First-principles data

## the aqueous cleavage of the W-O bond of WO2(OH)-OWO2OH (a cluster model of WO3) by F⁻, 3 further explicit waters, etchant at 1 mol/L, a path on which the metal first binds the new group
PBE0-D3(BJ)/SMD//B3LYP-D4 results
remark: this method missed its lab check; the change with temperature is unreliable; rough, as its top isn't a saddle; the metal has fewer neighbors than in many solids, so may react far more easily than its film; the metal may hold too few waters; ωB97M-V's barriers on metals are below measured ones; forms with a further bridge, which can be much lower, were left out
log10 of the Eyring rate constant per bond (s⁻¹) at 80 °C and 1 M etchant: 6.1

## indium gallium zinc oxide (space group R3m), platinum incorporated on the indium sublattice (Pt_{In}), ordered model, q = +1, n_def = 1×10²⁰ cm⁻³, without phonon-carrier scattering
r2SCAN + T-matrix and Boltzmann transport results
remark: this method missed its lab check on dopants that give free carriers; the defect's scattering is probably a little low; the real, disordered material conducts heat much less well
c-axis lattice thermal conductivity κL at 300 K: 16.1 W m-1 K-1

## α-cristobalite SiO2(101) with 4.9 single silanols per nm², band of the O-H stretch of OH bonded to Al (2 modes per cell) at the reacting site before the step Al-O-H* + Hf(NMe2)4 → Al-O-Hf(NMe2)3* + HNMe2 (earlier: AlMe3 monomer binds at O-H and loses Me as CH4, then H2O replaces the grafted group's Me with OH, releasing CH4 (twice)), 1.6 nm² cell
r2SCAN+rVV10 results
average length of the stretching bonds: 0.956 Å
longitudinal Cartesian force constant between the bonded atoms: 52.0 eV/Å²

## aqueous Si(OH)3-OSi(OSiH3)3 + OH⁻ reaction (Si–O cleavage, SiO2 cluster model), with 3 extra explicit water molecules and 1 M etchant, via an associative route
ωB97M-V/SMD//B3LYP-D4 results
remark: this method missed its lab check
Gibbs free energy barrier at 25 °C (largest rise from the reactants or any preceding minimum): 52.2 kJ mol⁻¹
log10 of the Eyring rate constant per bond (s⁻¹) at 25 °C and 1 M etchant: 3.7
base-10 logarithm of the second-order rate constant per bond in L/(mol·s) from the Eyring equation at 25 °C and infinite dilution: 6.6

## 4H-silicon carbide, complex formed by aluminum incorporated on the silicon sublattice and chlorine incorporated on the carbon sublattice (Al_{Si}–Cl_{C}), 4H polytype, charge +1, spin 1/2, on the hexagonal site of C and the hexagonal site of Si, about Cs symmetry, nucleus: Al with 3 C at 1.91 Å and 1 Cl at 2.30 Å, part of the defect, 3.88 Å from the atom with the most spin
DD-PBE0 on HSE06 geometries results
remark: the isotropic part lacks core polarization
isotropic ²⁷Al HFCC: 0.90 MHz
²⁷Al anisotropic hyperfine constant b (A∥ = a + 2b): 0.11 MHz

## 10-cation-layer free-standing (110) slab of NaCl-type ZnO (Fm-3m), 2×2 in-plane cell, uptake of 5 H2O per face per 51 Å²
r2SCAN+rVV10 results
remark: not checked against measurements; some molecules are loosely bound and turn easily; sensitive to the arrangement of H; the k-mesh can miss a band edge
ionisation energy (mean of both faces): 5.34 eV
electron affinity referenced to the mean vacuum level of the two surfaces: 3.37 eV
calculated band gap (counting any surface states): 1.98 eV

## O dangling bond (backed by one Si) with added H near the interface of amorphous SiO2 on monolayer MoS2, in the amorphous SiO2, 0.5 Å away from interface 1
HISS results
remark: one site in one model; a lower structure may be missing; the same calculation in HSE06 missed its lab check
ΔEb (positive if bound) vs. a free H atom, EF = Ec of monolayer MoS2: 3.97 eV

## Si28B6P4O75 glass (a borophosphosilicate with Si, B and P in the atomic proportions 14:3:2), reaction P-O + H2S → P-SH + H-O of one molecule with one P-O bond, mean value for 3 representative bonds
PBE0-D3(BJ) on r2SCAN+rVV10 geometries results
remark: the same calculation in r2SCAN+rVV10 missed its lab check on reaction energies; the glass is a bond-switching model
ΔEr with respect to the isolated gas molecule and the empty glass host (exothermic if < 0): 0.65 eV

## Sr/InSe monolayer with one upper-face Se monovacancy (one Sr atom, no substrate)
rev-vdW-DF2 on r2SCAN+rVV10 geometries results
remark: the same calculation in r2SCAN+rVV10 missed its lab check
penetration transition-state energy vs. free atom: -1.77 eV
ΔETS for passing through the sheet (ref. adatom on pristine sheet): -0.15 eV

## amorphous In-Zn-O with In:Zn = 1:2, O atom (bonded to 1 In and 3 Zn; 3.40 Å from the defect) at an O vacancy holding two H (charge 0; as two H on metals; the missing O was bonded to 2 In and 1 Zn; nearest metals Zn at 1.8 Å, In at 1.9 Å, In at 2.4 Å, In at 3.1 Å and Zn at 3.6 Å)
r2SCAN results
remark: not checked against measurements; a learned potential made the glass; with the core hole its sign may differ
initial-state O 1s binding energy relative to the average for oxygen in the defect-free film: 0.49 eV
change in the atom's initial-state O 1s binding energy on introducing the defect: 0.32 eV

## amorphous In-Ga-Zn oxide (In:Ga:Zn = 1:2:1), Ga atom (bonded to 5 O; 2.96 Å from the defect) at an O vacancy holding two H (charge 0; as two H on metals; the missing O was bonded to 2 In, 1 Ga and 1 Zn; nearest metals Zn at 2.1 Å, In at 2.2 Å, Ga at 2.3 Å, In at 2.4 Å and In at 3.3 Å)
r2SCAN results
remark: not checked against measurements; a learned potential made the glass; with the core hole its sign may differ
initial-state Ga 1s binding energy relative to the average for gallium in the defect-free film: 0.00 eV
change in the atom's initial-state Ga 1s binding energy on introducing the defect: 0.13 eV

## hydroxylated hexagonal La2O3(0001) with a surface OH concentration of 10.0 × 10¹⁴ cm⁻², Ta atom (in C6H19N3OTa; bonded to 3 N and O, and to 2 O of the surface) of the adsorbed product of the step O-Ta(NMe2)4* + H2O → O-Ta(NMe2)3(OH)* + HNMe2 (earlier: Ta(NMe2)5 binds at O-H and loses NMe2 as HNMe2), at a coverage of 0.83/nm²
HSE06 ΔSCF on r2SCAN+rVV10 geometries results
remark: its lab check passed, but had no case like this; one of several forms of this termination; the surface is metastable, as it has a lower form; its calibration, in a metal, may not carry over; the product may have lower forms; a little less sure, as it converged slowly; less sure for a transition metal in a compound
Ta 4f7/2 BE (vs. E_vac of the adsorbate-free surface, one-point calibration to experiment): 28.51 eV

## gaseous Te(iPr)F, name: fluoro(isopropyl)tellurium
binary-encounter-Bethe (BEB) theory on G0W0 levels//ωB97X-D3(BJ) results
remark: not checked against measurements
position of the maximum in the electron ionisation cross-section: 72 eV

## RhSi (space group Pnma), Sn migration by the interstitial mechanism, axes b < a < c
RPBE on r2SCAN geometries results
remark: not checked against measurements
energy barrier for migration parallel to [010]: 2.20 eV
barrier to migration parallel to the (100) plane: 2.32 eV
Em (3D): 2.36 eV
dissolution energy of Sn at the rate-limiting saddle point (reference: bulk tin): 5.43 eV

## shorted capacitor of wurtzite AlN (0001) on Pt(111) and under Ti-ended TiN(111), 8 cation planes thick, fcc Pt and rock-salt TiN strained to fit the film, abrupt single-domain model, polarized toward the top interface
PBEsol with a finer k-mesh on r2SCAN+rVV10 geometries results
remark: the same calculation in HSE06 missed its lab check; an electrode reconstructed
electron barrier Φe at the interface with negative bound polarization charge: 2.96 eV
electron barrier Φe at the interface with positive bound polarization charge: 2.18 eV
hole Schottky barrier height with polarization pointing away from the interface: 1.24 eV
φBp at the interface where P points from the film into the electrode: 2.02 eV

## Si(100)-(2×1), with one H on each dimer atom, reaction Si-H* + Ti(OMe)4 → Si-Ti(OMe)3* + MeOH (ligand exchange on a hydrogen-ended surface), 1.18 nm² cell
rev-vdW-DF2//r2SCAN+rVV10 results
remark: not checked against measurements
reactant adsorption energy (negative if bound): -0.51 eV
reaction energy from separated reactants to separated products: 0.59 eV
ΔE_rxn from separated reactants to products still adsorbed on the surface: 0.01 eV
energy of desorption of the volatile reaction product: 0.58 eV

## reaction MoH2Cp2* + O* → MoH2(cyclo[CCHCHCHCH])(Cp)* + OH* on Mo(321) precovered with 10.8 O per nm², in-plane cell area 1.67 nm²
RPBE//rev-vdW-DF2 results
remark: the barrier may be far too high, as the path may not begin at the reactant's lowest pose; the clean surface's cell may differ in width; it binds differently on the clean surface
TS energy shift, covered minus clean surface, gas-referenced: 4.23 eV

## bixbyite yttrium oxide, complex formed by calcium incorporated on the yttrium sublattice and germanium incorporated on the yttrium sublattice (Ca_{Y}–Ge_{Y}), ground-state configuration in each charge state
r2SCAN results
remark: the supercell may bias an open shell's anisotropy; not checked against measurements
(dE_f/dε_∥)_min over orientations, (001) biaxial strain, tension positive, q = +1, EF = E_VBM: 28 meV/%
max. slope of formation energy vs. (001) biaxial tensile strain across orientational variants of the defect, q = +1, EF = VBM: 92 meV/%
dE_f/dε for uniaxial stress ∥ [110] (ε > 0 in tension, q = +1, EF = E_VBM, min. over orientations): -7 meV/%
max. dE_f/dε over orientations (uniaxial stress ∥ [110], tensile ε > 0, q = +1, EF = E_VBM): 47 meV/%

## m-hafnium oxide, complex formed by niobium incorporated on the hafnium sublattice and a vacancy on the oxygen sublattice (Nb_{Hf}–V_{O}), charge -1, spin 1, on the O site with 4 Hf at a mean 2.20 Å, about C1 symmetry, nucleus: Hf with 6 O at 2.00 to 2.27 Å, 3.28 Å from the atom with the most spin
r2SCAN on HSE06 geometries results
atomic spin population (Voronoi partitioning): -0.005 electrons

## β-Si3N4(10-10) with 4.5 NH2 and 4.5 NH per nm², loss peak (mostly the symmetric N-H stretch of hydrogen-bonded NH2 bonded to Si) in the infrared difference spectrum (after less before, reacting groups only, field normal to the surface, 20 cm-1 line width) of the step N-H* + Hf(NMe2)4 → N-Hf(NMe2)3* + HNMe2, 1.3 nm² cell
r2SCAN+rVV10 results
remark: such values missed their lab check in r2SCAN+rVV10; the product may have lower forms
harm. freq.: 3422 cm⁻¹

## single Sc atom on free-standing monolayer 1H-WS2 with a V_WS6 vacancy complex (one W and its six S neighbours missing), at the energy maximum along the penetration reaction coordinate
r2SCAN+rVV10 results
atom–sheet distance, measured from the sheet's mid-plane: 0.00 Å
Bader effective charge of Sc, positive for electron loss: 1.58 e
μ_Sc (Hirshfeld): 0.38 μB
total spin moment of the cell: 3 μB
shortest Sc–W distance d_min: 3.05 Å
energy cost of deforming the sheet: 0.53 eV

## wurtzite BeO (space group P63mc), Li on Be's site next to a vacancy of Be, in its lowest form at each charge
r2SCAN results
remark: not checked against measurements
acceptor ionization energy (0/-1): 0.99 eV
pressure coefficient of ε(0/-1) − EV: 3 meV/GPa
pressure coefficient of EC − ε(0/-1): 47 meV/GPa

## amorphous SiBCN (hydrogen content 8 at.%, cell composition Si28B24N54C8H10), reaction Si-C + CH3OH → Si-OCH3 + H-C of one molecule with one Si-C bond, a single typical 1.9 Å bond between the attacked Si (bound to 2 N, 2 C) and the leaving C (bound to 2 B, 2 Si, angles to the bond 95°, 115°, 130°)
r2SCAN on r2SCAN+rVV10 geometries results
remark: barely checked against measurements; the glass is a bond-switching model; other bonds change too; this glass's gap and easiest reactions may be those of defects; probably about 0.2 eV too low, to judge by coupled cluster on molecules; the attacked bond doesn't fully break
transition state energy ETS (referenced to the free gas and pristine glass): 3.73 eV

## the reaction SiH2F* → SiH2* + F* on Si-terminated ZrSi2(021) (axes c < a < b)
rev-vdW-DF2 results
length of the breaking F-Si bond in the transition state: 2.54 Å
abs(ν_imag) at the TS, rigid slab: 151 cm⁻¹
q_ads(TS), net Bader charge: -0.84 e
zero-point vibrational energy correction to the forward reaction barrier: -0.05 eV